DFT results

orthorhombic KNaBa2B12Se2 (space group C222_1) by DFT (r2SCAN) → weighted surface energy of the Wulff shape 0.73 J/m², percentage area of the main crystallographic form in the equilibrium habit 66 %, equilibrium morphology flatness 3.44
tetragonal K5As4 (space group I4_1/a) by r2SCAN+rVV10 → weighted surface energy of the Wulff shape 0.28 J/m², percentage area of the main crystallographic form in the equilibrium habit 28 %, equilibrium morphology flatness 1, elongation of the Wulff shape 1.29, equilibrium crystal shape (ECS) sphericity Ψ 0.93, E_f of a 5 nm nanoparticle -0.411 eV per atom
rhombohedral LaZrN2 (space group R-3m) by DFT (r2SCAN) → weighted surface energy of the Wulff shape 1.06 J/m², percentage area of the main crystallographic form in the equilibrium habit 97 %, equilibrium morphology flatness 1, elongation of the Wulff shape 1.05, equilibrium crystal shape (ECS) sphericity Ψ 0.82, E_f of a 5 nm nanoparticle -1.617 eV per atom
Sb4SiS8 (space group F-43m) by DFT (r2SCAN) → weighted surface energy of the Wulff shape 0.12 J/m², equilibrium morphology flatness 1, elongation of the Wulff shape 1, equilibrium crystal shape (ECS) sphericity Ψ 0.93, E_f of a 5 nm nanoparticle -0.334 eV per atom
Na2WO4 (space group C2/c) by DFT (r2SCAN) → weighted surface energy of the Wulff shape 0.33 J/m², percentage area of the main crystallographic form in the equilibrium habit 28 %, equilibrium morphology flatness 1.23, elongation of the Wulff shape 1.15, equilibrium crystal shape (ECS) sphericity Ψ 0.92, E_f of a 5 nm nanoparticle -2.262 eV per atom
tetragonal NaHf2Ta2Al13Si (space group P4/nmm) by DFT-PBEsol → weighted surface energy of the Wulff shape 0.59 J/m², percentage area of the main crystallographic form in the equilibrium habit 76 %, equilibrium morphology flatness 5.96, elongation of the Wulff shape 1, equilibrium crystal shape (ECS) sphericity Ψ 0.57, E_f of a 5 nm nanoparticle -0.180 eV per atom
hexagonal Na3Ti8B18 (space group P-6m2) by r2SCAN+rVV10 (remark: with most of the surface rearranged) → weighted surface energy of the Wulff shape 0.87 J/m², percentage area of the main crystallographic form in the equilibrium habit 81 %, equilibrium morphology flatness 9.19, elongation of the Wulff shape 1, equilibrium crystal shape (ECS) sphericity Ψ 0.47
L12 CuAu3 by DFT (r2SCAN) → weighted surface energy of the Wulff shape 1.06 J/m², percentage area of the main crystallographic form in the equilibrium habit 43 %, equilibrium morphology flatness 1, elongation of the Wulff shape 1, equilibrium crystal shape (ECS) sphericity Ψ 0.96, E_f of a 5 nm nanoparticle 0.112 eV per atom
monoclinic GaTaO4 (space group C2/m) by DFT (r2SCAN) → weighted surface energy of the Wulff shape 0.90 J/m², percentage area of the main crystallographic form in the equilibrium habit 34 %, equilibrium morphology flatness 1.18, elongation of the Wulff shape 1.04, equilibrium crystal shape (ECS) sphericity Ψ 0.85, E_f of a 5 nm nanoparticle -2.578 eV per atom
CsHg2AuSi2Te6 (space group P2/c) by r2SCAN+rVV10 → weighted surface energy of the Wulff shape 0.19 J/m², percentage area of the main crystallographic form in the equilibrium habit 36 %, equilibrium morphology flatness 1.27
CsCl-type TaW by DFT (r2SCAN) → weighted surface energy of the Wulff shape 3.21 J/m², equilibrium morphology flatness 1, elongation of the Wulff shape 1, equilibrium crystal shape (ECS) sphericity Ψ 0.95, E_f of a 5 nm nanoparticle 0.324 eV per atom
monoclinic NaLi2TaSi4O12 (space group P2_1), face: (1 0 0) by DFT (r2SCAN) → weighted surface energy of the Wulff shape 0.28 J/m², percentage area of the main crystallographic form in the equilibrium habit 86 %, contribution of {100} to the surface area of the equilibrium crystal shape (ECS) 6 %